With DFT (PBEsol), we obtain for InSb (uniaxially strained by -1% along [110]) a strain energy of 0.539 meV atom⁻¹ and a stress along the uniaxial loading direction (positive for tension) of -0.536 GPa.